DFT results

## AgAuZr2 [I4/mmm, #139], (100) facet, 8.5 Å thick
HSE results
remark: doubtful: it includes the strain energy of another functional's geometry
surface energy: 1.49 J/m²